Crystal & Symmetry & Theory & Remark & Energy of mixing from Ga3AsP2 and In3AsP2 in the Cmc21 structure [meV/atom] \\
\hline
GaIn2AsP2 & Cc, no. 9 & WC & doubtful: it includes the strain energy of another functional's geometry & 4.254 \\
Ga5InAs2P4 & P1, no. 1 & r²SCAN & doubtful: it includes the strain energy of another functional's geometry & 7.844 \\